Calculated properties

compound	symmetry	method	remark	computed energy band gap [eV]
Ge1 Rb2 Se4 Zn1	P4/nbm, no. 125	B3LYP	-	2.70
CoCu7	Fm-3m	hybrid DFT (HSE06)	not the ground state	0.00